- indium antimonide (space group F4̄3m, #216), three-layer twin on (111), both faces together: HSE06 on r²SCAN geometries (remark: the cell has little or no gap) electron potential energy discontinuity at the fault, positive if higher on the cation-face side 0.002 eV
- 4H-silicon carbide, tungsten in an interstitial position (Wᵢ), 4H polytype, charge +1, spin 1/2, about C3v symmetry, nucleus: Si with 4 C at 1.83 to 1.88 Å, 3.99 Å from the atom with the most spin, mean of 3 alike: HSE06 hybrid DFT (remark: the isotropic part lacks core polarization) isotropic part of the ²⁹Si hyperfine tensor 4.02 MHz, anisotropic ²⁹Si hyperfine constant b (A∥ = a + 2b) -0.44 MHz
- clean MgO(100), surface Mg atom (bonded to 5 O, and to Cl of the adsorbate; level with the adsorbate-free surface's top heavy atom) beside intact adsorbed SiMe3Cl, coverage 0.71 per nm²: PBEsol ΔSCF on r²SCAN+rVV10 geometries (remark: its lab check passed, but had no case like this; at best metastable, as a reacted form is lower) Mg 2p3/2 CLS relative to the substrate component 0.60 eV
- amorphous SiO2 with 4.1 OH per nm², etch step (*O)3SiF + CHF3(g) → (*O)2SiF2 + *OCHF2 (CHF3 breaking the Si-O back bond), at the Si that starts bonded to F at 1.58, O at 1.60, O at 1.61 and O at 1.63 Å, whose 1.63 Å bond breaks, 1.45 nm² cell: HSE06-D3(BJ)//r²SCAN+rVV10 (remark: r2SCAN+rVV10 missed its lab check on barriers; one patch of a glass that a learned potential made; one site of one small amorphous model; the reference surface relaxed to a lower form; the saddle may be that of another motion; the surface is metastable, as it has a lower form) reaction barrier measured from the adsorbed initial state 2.52 eV, saddle-point energy relative to the separated-reactant asymptote 2.25 eV, energy barrier for the reverse reaction 3.58 eV, overall barrier height (largest energy of any state relative to any preceding state) 2.52 eV
- iridium (space group Fm3̄m, #225), randomly distributed Al_Ir substitutional defects, 12.0 per 100 lattice sites: DFT (PBEsol) RMS atomic displacement from lattice sites 0.04 angstrom, largest principal strain against the perfect crystal at equal volume (in any cell, uncertain by up to 2 points) 0.2 %
- gas-phase dissociative ionization e⁻ + BCl2(OMe) → BCl2 + OCH3⁺ (rearranged) + 2 e⁻: B2GP-PLYP-D3(BJ)//ωB97X-D3(BJ) (remark: not checked against measurements) 0 K thermochemical threshold energy 12.97 eV
- initially bare cubic TaN(100), after adsorbing 5.2 Cl per nm², 0.77 nm² cell: rev-vdW-DF2//r²SCAN+rVV10 (remark: r2SCAN+rVV10's magnetism here may be an artefact; the starting surface has a lower form) surface work function 5.82 eV, Φ(modified) − Φ(unmodified) 2.30 eV
- a free-standing (110) film of 6 cation layers cut from monoclinic (P21/c) HfO2, bare: one-shot HSE06 on r²SCAN+rVV10 orbitals and geometries (remark: not checked against measurements; the k-mesh can miss a band edge) mean ionization potential (IP) of the top and bottom surfaces 6.86 eV, EA (average of both surfaces) 1.53 eV, calculated bandgap energy (counting any surface states) 5.33 eV
- beta-silicon nitride (space group P6₃/m, #176), hydrogen–phosphorus defect pair (Hᵢ–P_Si), net spin 1 μB at charge -1 and 0 μB at charge -2: DD-r²SCAN (remark: it has rearranged away from the named sites; one charge is never the lowest (negative U)) mass-weighted atomic displacement between the relaxed -1 and -2 charge states 2.09 amu^½ Å, largest shift in atomic position between the relaxed -1 and -2 charge states 0.25 angstrom
- BF₂ on Mo(110): rev-vdW-DF2 minimum adsorbate–surface F–Mo distance 2.43 angstrom, minimum adsorbate–surface B–Mo distance 2.31 angstrom, longest F-B bond length in the adsorbate 1.39 angstrom
- low-density amorphous structure of InGaZnO₄ at 4.75 grams per cubic centimetre, O atom (bonded to 1 In and 2 Zn; 3.04 Å from the defect) at interstitial H (charge -1; as a hydroxyl; nearest metals Zn at 2.4 Å, In at 2.6 Å, In at 2.6 Å, In at 2.9 Å and Zn at 3.2 Å): r2SCAN meta-GGA (remark: not checked against measurements; a learned potential made the glass; it may ionize in a larger cell; metals trap two of the electrons, and in HSE06 such forms are almost never as stable as charge +1; without the cell's charged background, about 0.2 eV higher per unit of positive charge; with the core hole its sign may differ) initial-state O 1s core-level binding energy shift relative to the O average in the defect-free film -0.98 eV, initial-state chemical shift of the O 1s XPS binding energy from the same atom's defect-free value -0.39 eV
- aluminum nitride, hydrogen–germanium defect pair (Hᵢ–Ge_Al), charge 0, atom: N with 3 Al at 1.87 to 1.95 Å and 1 Ge at 1.90 Å, 1.9 Å from the defect: r2SCAN meta-GGA net Bader charge on N in the ground state -2.15 e, Δq_Bader(N) relative to the pristine bulk 0.26 e